PBEsol on r2SCAN geometries predicts that W_Ru in a-Ru$_{50}$Ta$_{50}$ (site average) (remark: not checked against measurements; a learned potential made the glass; only 1 site gave a value; sites were chosen for an easy hop of the host's atom) has a binding energy to a neighbouring Ru vacancy (positive if they attract) of -0.13 eV. r2SCAN ΔSCF gives an O atom (neighbours Ga at 1.79 Å (which has 4 O), Ga at 1.96 Å (5 O), In at 2.33 Å (4 O); 3.23 Å from the defect) at an O vacancy with one H 2.5 Å away (charge -1; as H on metal; the missing O was bonded to 2 In, 1 Ga and 1 Zn; the metals nearest to the vacant site are In at 1.8 Å, In at 1.9 Å, Ga at 2.3 Å, Zn at 2.5 Å and Zn at 3.7 Å) in amorphous In-Ga-Zn oxide (In:Ga:Zn = 1:3:2) (remark: not checked against measurements; a learned potential made the glass; metals trap two of the electrons, and in HSE06 such forms are almost never as stable as charge +1; without the cell's charged background, about 0.2 eV higher per unit of positive charge) a core-level O 1s binding-energy shift (relative to its element's mean in the defect-free film) of -0.49 eV. transition-state theory on r2SCAN+rVV10 gives the reaction La-O-H* + InMe3 → La-O-InMe2* + CH4 (next cycle's ligand exchange; following O-H* + LaCp3 → O-La(C5H5)2* + CpH and then O-La(C5H5)2* + H2O → O-La(C5H5)(OH)* + CpH and then O-La(C5H5)(OH)* + H2O → O-La(OH)2* + CpH; the grafted La is bonded to two O and two OH of the surface) on α-cristobalite SiO$_2$(101) surface with 4.9 single silanol groups/nm² (in-plane supercell area of 1.63 nm²) (remark: this method missed its lab check on barriers; a higher saddle may lie on the way; the reference surface relaxed to a lower form; the starting fragment isn't quite the equation's) a log10 of the rate of crossing the barrier in s⁻¹ (from the gas at 1 Torr, per free site, 300 °C) of 3.2, a log10 of the rate of crossing the barrier in s⁻¹ (from the gas at 1 Torr, per free site, 400 °C) of 2.8, a log10 of the rate constant of crossing the barrier in s⁻¹ (from the adsorbed state, 100 °C) of 0.1, a log10 of the rate constant of crossing the barrier in s⁻¹ (from the adsorbed state, 200 °C) of 2.5, a log10 of the rate constant of crossing the barrier in s⁻¹ (from the adsorbed state, 300 °C) of 4.0 and a log10 of the rate constant of crossing the barrier in s⁻¹ (from the adsorbed state, 400 °C) of 5.1. r²SCAN gives Al diffusion along the Σ7 (21-30)[0001] symmetric tilt grain boundary in hcp Ru (remark: this method missed its lab check) a migration barrier of the pair of substitutional Al and a vacancy on Ru sites (along [4-510]) of 2.58 eV and a migration barrier of the Al interstitial or interstitialcy (along [0001]) of 1.07 eV. harmonic transition-state theory on optB88-vdW//rev-vdW-DF2 gives ligand detachment from adsorbed Rh(cyclo[CCHCHCHCH])(cod) to form Rh(cod)* and cyclo[CCHCHCHCH]* on Rh(100) (cod: 1,5-cyclooctadiene) (remark: the same calculation in rev-vdW-DF2 missed its lab check on barriers; an adsorbate's ring lies on the surface, and has nearly left its metal) a log10 of the forward rate constant in s⁻¹ (200 °C) of 6.4, a log10 of the forward rate constant in s⁻¹ (300 °C) of 7.6 and a log10 of the forward rate constant in s⁻¹ (400 °C) of 8.4. r2SCAN with semicore states gives a Zn atom (bonded to 4 O at 1.90 to 2.01 Å) in amorphous In-Ga-Zn oxide (In:Ga:Zn = 1:3:6) (defect-free, quenched sample 6) (remark: such values missed their lab check; a learned potential made the glass) a quadrupole coupling C_Q of ⁶⁷Zn of 19.4 MHz. G0W0@ωB97X-D3(BJ)//ωB97X-D3(BJ) predicts that gaseous SOBr2 (name: thionyl bromide) has a binding energy of occupied level 7 (counted from the highest, with levels of like energy grouped) of 15.7 eV, a binding energy of occupied level 8 (counted from the highest, with levels of like energy grouped) of 16.2 eV and a binding energy of occupied level 9 (counted from the highest, with levels of like energy grouped) of 16.3 eV. harmonic transition-state theory on RPBE//rev-vdW-DF2 predicts that decomposition of adsorbed SiH$_3$CH$_3$ to adsorbed CH$_3$ and adsorbed SiH$_3$ on the Pt(111) surface (remark: it probably has a faster way to split; only an estimate, as no saddle converged; a reactant or product has no intact minimum) has a log10 of the backward rate constant in s⁻¹ (300 °C, per site at unit coverages) of 6.8. LAK on r2SCAN geometries predicts that an In atom (bonded to 6 O; 3.82 Å from the defect) (the lower in coupling of 2 such) at an O vacancy (charge 0; the missing O was bonded to 3 In; nearest metals In at 2.3 Å, In at 2.3 Å, In at 2.4 Å, In at 2.8 Å and In at 3.2 Å) in a-InZnO (In:Zn = 5:1) (remark: such values missed their lab check, which had only other elements; a learned potential made the glass) has a quadrupole coupling C_Q of ¹¹⁵In of -276 MHz. r2SCAN + one-dimensional multiphonon theory with HSE06 coupling predicts that P on O's site in wurtzite ZnO in P63mc (net spin 1 μB at charge +2 and 0 μB at charge +1) (remark: one charge is never the lowest (negative U); the spin is unsure; depends on where the coupling is taken; such values missed their lab check badly, and real capture can be far faster) has a direct multiphonon capture cross-section at 300 K (hole capture at charge +1) of 1.5e-19 cm². r²SCAN gives H_i near the SiO$_2$/Si(001) interface in model 2 (d = 1.1 Å into Si from interface 1, 2-fold Si coordination for q = +1, 1-fold for q = -1) (remark: one site in one model; includes a wider rearrangement of the stack; its depth differs with its charge; the same calculation in HSE06 missed its lab check) an effective correlation energy U (charge 0) of -0.03 eV. rev-vdW-DF2 predicts that SiH2I adsorbed on Si-terminated Mo3Si(110) precovered with 3.0 CO per nm² (1.35 nm² cell) (remark: an adsorbed state may be short-lived) has a net Bader charge on the adsorbate of -0.34 e, a work function change on adsorption of 0.00 eV and a highest harmonic wavenumber of the adsorbate of 2109 cm-1. r2SCAN ΔSCF predicts that a Ga atom (neighbours O at 1.83, 1.85, 1.86 and 1.90 Å; nearest metal Zn at 2.72 Å) in amorphous indium gallium zinc oxide with an atomic ratio of In:Ga:Zn = 5:1:6 (undefected host, quenched structure no. 5) (remark: not checked against measurements; a learned potential made the glass) has a core-level Ga 2p binding-energy shift (relative to its element's mean in the defect-free film) of 0.41 eV. CCSD(T)//ωB97X-D3(BJ) predicts that gaseous ReOF5 (name: pentafluorooxorhenium) (remark: not checked against measurements; a large triples correction) has an anion vertical detachment energy of 4.93 eV. r2SCAN + T-matrix predicts that the O vacancy in α-gallia (charge state +2) (remark: not checked against measurements; the defect's scattering is probably a little low; a charged defect's resonance can depend on the cell's size; the change in the bonds probably reaches beyond the atoms calculated; a lower structure may have been missed; this charge state may not be the stable one) has a lowest resonant phonon-scattering frequency (sharp or broad, from the scattering phase shifts) of 7.5 THz. PBEsol gives interstitial B at the metastable form of the coincidence interface of RuAl(110) with O-terminated α-quartz SiO2(0001) (one solute atom per 1.26 nm², matched at 10:6 surface cells, rotated by 0°, SiO2 strained by 1.1% and -1%) (remark: not checked against measurements; an idealized interface, with no sites tried inside the SiO2; the partner has distorted; the clean interface may be only metastable; it's nearly two separate defects in one place; may depend strongly on the coverage; the interface was relaxed in a higher electronic state) a segregation energy from an interstitial site in bulk RuAl (negative if bound) (most stable site) of -2.36 eV.